Computed values

1. Co at the Rh Σ11 (113) symmetric tilt GB with [1-10] tilt axis (fcc), 1 solute atom per 0.84 nm²: DFT-r2SCAN (remark: this method missed its lab check) solute segregation energy to the lowest-energy site from a substitutional site in bulk Rh (negative if bound) -0.09 eV
2. methylated amorphous SiO2 (a model of SiOCH), with 2.8 Si-CH3 and 1.4 OH per nm², reaction O-H* + HfCp2Me2 → O-Hf(C5H5)2Me* + CH4 (HfCp2Me2 = bis(cyclopentadienyl)dimethylhafnium), 1.45 nm² cell, gas at 10 Pa: transition-state theory on r2SCAN+rVV10 (remark: not checked against measurements; one patch of a glass that a learned potential made; the slab may have a lower form) Ea for desorption of the gaseous product (Arrhenius, 250 °C) 0.05 eV, log10 of the prefactor of desorption of the gaseous product in s⁻¹ at 250 °C 12.4, base-10 logarithm of the product desorption rate constant in s⁻¹ at 250 °C 11.9
3. amorphous InGaZnO4 cooled from the melt at 3 K/ps, O atom (neighbours Ga at 1.82 Å (which has 4 O), In at 2.02 Å (4 O), Zn at 2.02 Å (5 O); 2.89 Å from the defect) at interstitial H (charge -1; as H on metal; nearest metals Zn at 1.6 Å, In at 1.8 Å, In at 3.4 Å, In at 3.4 Å and Zn at 3.4 Å): LAK on r2SCAN geometries (remark: such values missed their lab check; a learned potential made the glass; usually not the lowest form at this charge; includes a lasting rearrangement of the glass; the sign means little, as η is near 1) ¹⁷O C_Q -3.95 MHz, asymmetry ηQ of the quadrupole coupling tensor 0.92
4. bare Ru(0001), ordered monolayer of the sulfonic acid C4H10O3S (R-SO3H → RSO3* + ½ H2, R = butyl), 3.17 molecules per nm², 1 per cell: BEEF-vdW on rev-vdW-DF2 geometries (remark: not checked against measurements) energy change per molecule on reaction of the gas with the uncoated surface (negative if energy is released) -1.54 eV, φ (uncoated substrate) 5.23 eV
5. dissociation of adsorbed CH3C(O)CHCC into CH2C(O)CHCC* and H* on Si-terminated CoSi2(111): harmonic transition-state theory on RPBE//rev-vdW-DF2 log10 of the site-normalized backward rate constant in s⁻¹ at unit coverages, 300 °C 6.5
6. InAs (F-43m), intrinsic stacking fault on (111), under 3% tensile strain along the plane's normal, counting the work against that constant stress: HSE06 on r2SCAN geometries (remark: not checked against measurements; the cell has little or no gap) fault energy per unit area 22.2 mJ/m²
7. beta-silicon nitride, P_Si center, charge 0, spin 1/2, about C1 symmetry, nucleus: Si with 4 N at 1.72 to 1.74 Å, 3.15 Å from the atom with the most spin: DFT-HSE06 (remark: this charge is never the stable one; the isotropic part lacks core polarization) ²⁹Si A-tensor principal component of least magnitude -121 MHz, ²⁹Si principal hyperfine coupling constant (intermediate in magnitude) -122 MHz, ²⁹Si HF tensor principal value Aii (largest in magnitude) -146 MHz
8. wurtzite gallium nitride, P_N-P_N associate, charge +2, atom: N with 4 Ga at 1.91 to 1.99 Å, 3.6 Å from the defect: DFT-r2SCAN ground-state Bader charge of N -1.58 e, Bader charge difference Δq of N (defective minus pristine crystal) 0.03 e
9. intermediate in the gas-phase ligand-exchange reaction MoCl4 + AlH3 → MoHCl3 + AlH2Cl, spin multiplicity 3, containing both old and new bonds: ωB97X-D3(BJ) S − S(separated reactants) at 298 K and 1 bar -129.2 J/(mol K), r_Mo–Al (extra reactant–reactant bond) 2.96 Å, Mayer bond order of the extra molybdenum–aluminum bond connecting the two reactant fragments 0.27, net Hirshfeld charge on the first reactant moiety 0.00 e, integrated spin density on the atoms of reactant 1 1.97
10. P–Ba pair (neutral atoms, isolated), collision treated classically, repulsive wall only, lowest state found, as a function of relative translational energy: scalar-relativistic MP2 (remark: not checked against measurements; less sure, as one determinant describes the pair poorly) momentum-transfer cross section at 100 eV 4.77 Å², momentum-transfer cross section at 300 eV 2.78 Å²
11. amorphous InZnO_x (In/Zn = 1/1), O atom (bonded to 1 In and 3 Zn; 3.57 Å from the defect) at interstitial H (charge +1; as a hydroxyl; nearest metals Zn at 2.3 Å, Zn at 2.5 Å, In at 2.6 Å, Zn at 2.9 Å and In at 2.9 Å): DFT-r2SCAN (remark: such values missed their lab check; a learned potential made the glass; the sign means little, as η is near 1) ¹⁷O C_Q -1.53 MHz, asymmetry ηQ of the quadrupole coupling tensor 0.92
12. initially bare amorphous Al2O3, after adsorbing 14.4 HF per nm², removal of one surface atom as AlF3(g), 1.11 nm² cell: rev-vdW-DF2//r2SCAN+rVV10 (remark: not checked against measurements; a rebuilt layer, which a real surface needn't reach; an upper bound; one patch of a glass that a learned potential made; the slab may be too thin) energy required for removal at the least strongly held site found, any ligands being taken from the surface 2.77 eV
13. α-tantalum, Mn_Ta center: DFT-r2SCAN (remark: the same calculation in PBEsol missed its lab check) defect relaxation volume -7.5 Å3, biaxial strain coefficient of the formation energy, (110) plane, tensile strain positive 90 meV/%, strain derivative of the defect formation energy under uniaxial tension along [100] 24 meV/%
14. gaseous SiCl3: ωB97M-V//ωB97X-D3(BJ) multiplicity of the electronic ground state 2
15. gas-phase reaction MoOF4 + Si(OH)(OSiH3)3 → MoO(OH)F3 + SiF(OSiH3)3, second reactant: a molecular model of a lone silanol; surface modeled: silica: ωB97X-D3(BJ) d(Mo-F) for the reacting bond of reactant 1 1.84 Å, MBO(Mo–F) for the reacting bond in the first reactant 0.90, q_Hirshfeld(Mo) in the first reactant 1.13 e, r(Si-O) for the reacting bond of reactant 2 1.63 Å, Mayer's bond order for the reacting silicon-oxygen bond in the second-listed reactant 1.34, Si Hirshfeld charge (reaction site, second reactant) 0.61 e
16. the gas-phase dissociation Rh(NO)⁻ → Rh + NO⁻: ωB97M-V//ωB97X-D3(BJ) (remark: not checked against measurements; unsure, as CCSD(T) disagrees; a ground state's spin is unsure; an atom's spin-orbit lowering may be too small) dissociation energy at 0 K 2.88 eV
17. P–Hf pair (neutral atoms, isolated), lowest state found, positive when the dipole vector (− to +) points toward Hf: scalar-relativistic r2SCAN μ(R = 0.25 Å) 3.21 D, μ(R = 0.3 Å) 2.08 D, μ(R = 0.35 Å) 0.82 D, μ(R = 0.4 Å) 2.31 D, μ(R = 0.45 Å) 0.30 D, μ(R = 0.5 Å) 2.69 D
18. gas-phase reaction Ru(C4H6)(CO)3 → Ru(C4H6)(CO)2 + CO, C4H6: butadiene: PBE0-D3(BJ) (remark: this method missed its lab check) bond-breaking enthalpy at 298 K 178.6 kJ/mol, ΔrS(298 K, 1 bar) 163 J/(mol K)
19. asymmetric 48.9° grain boundary (1 -4 0)/(-10 -2 7) (Σ51) in CsCl-type RhAl: DFT-r2SCAN site-to-nucleus distance of the largest interstitial site 2.22 Å
20. fcc iridium (Fm-3m), vacancy-mediated Pd diffusion on the Ir sublattice, path: the lowest for long-range travel: RPBE (remark: the same calculation in PBEsol missed its lab check) volume of migration, defined as +∂Em/∂p 3.7 Å3, lowest slope of migration energy vs. tensile biaxial strain in the (111) plane among hop orientations -148 meV/%, strain derivative of the migration barrier for biaxial strain in the (111) plane (tensile positive), maximum over orientations -79 meV/%, minimum strain derivative of the migration barrier over orientations, uniaxial stress along [100] (tensile strain positive) -176 meV/%, highest change in migration barrier per unit tensile strain over all orientations, uniaxial stress along [100] 46 meV/%
21. metal-insulator-metal stack (amorphous SiO2, TaN(001) electrodes, O excess of 4.0 atoms/nm²), O atom (bonded to 1 Si at 1.61 Å and 1 Ta at 2.02 Å with an angle of 132°; 2.1 Å into the amorphous SiO2 from the electrode's outer plane) in a stack: DFT-r2SCAN (remark: one small model of the interface) Bader charge on O in the ground state -1.48 e, increase in electron population on the core-hole atom from states within about 1 eV of the Fermi energy -0.01
22. Ga2O3 (amorphous), O atom (neighbours Ga at 1.85 Å (which has 4 O), Ga at 1.86 Å (3 O), Ga at 1.95 Å (5 O); 2.91 Å from the defect) at an O vacancy holding one H (charge +1; as H on metal; the missing O was bonded to 3 Ga; nearest metals Ga at 1.7 Å, Ga at 2.5 Å, Ga at 2.6 Å, Ga at 3.6 Å and Ga at 3.6 Å): LAK ΔSCF on r2SCAN geometries (remark: not checked against measurements; a learned potential made the glass; includes a lasting rearrangement of the glass; without the cell's charged background, about 0.2 eV higher per unit of positive charge) O 1s chemical shift in binding energy, referenced to the average of all O sites in the defect-free film 0.32 eV
23. amorphous InGaZnO_x (In/Ga/Zn molar ratio 2/1/1), O atom (neighbours Ga at 1.91 Å (which has 4 O), Ga at 1.94 Å (4 O), Zn at 2.16 Å (4 O), In at 2.31 Å (5 O)), non-defective cell, melt-quench realization 1, spectrum broadened by 1 eV, photon energies calibrated using the experimental ZnO peak: r2SCAN with half a core hole (remark: such values missed their lab check; a learned potential made the glass) oxygen K-edge photoabsorption onset (defined by σ reaching 0.25 Mb) 532.13 eV, O K-edge XAS centroid (528–548 eV) 538.80 eV, oxygen K-edge absorption peak energy (1st of 2 peaks) 534.5 eV, O K-edge absorption peak energy (2nd of 2 peaks) 539.0 eV
24. gas-phase reaction AlMe3(PMe3) → AlMe3 + PMe3: a collision-limit estimate on PBE0-D3(BJ) (remark: not checked against measurements) upper-limit estimate of log10(k∞ / s⁻¹) at T = 200 °C 7.4, upper-limit estimate of log10(k∞ / s⁻¹) at T = 300 °C 9.2, upper-limit estimate of log10(k∞ / s⁻¹) at T = 400 °C 10.5